We ran rev-vdW-DF2 on Oᵢ⁰ in HfRh₆Ga (P4/mmm) (32-atom cell) and found that its DOS within ~0.4 eV of E_F is 0.802 states/eV per atom.

When TaNi₇As₂ (I4/mmm) is calculated with DFT-HSE06, the DOS within ~0.4 eV of E_F is 0.527 states/eV per atom.

We ran DFT (LDA) on Bi_Ag in Ti₂Ag (I4/mmm) (1 in 9) and found that its DOS within ~0.4 eV of E_F is 0.934 states/eV per atom.

When V₁₆ON (Cmmm) is calculated with DFT-r2SCAN, the DOS within ~0.4 eV of E_F is 0.940 states/eV per atom, the G_Hill is 67.11 GPa, the Hill-averaged Young's modulus is 182.2 GPa, the mixing energy relative to V₈O and V₈N in the P42/mnm structure is 0.088 meV/atom, the Poisson's ratio from the Hill-averaged bulk and shear moduli is 0.358 and the polycrystalline longitudinal elastic wave velocity v_l is 6.936 km s⁻¹.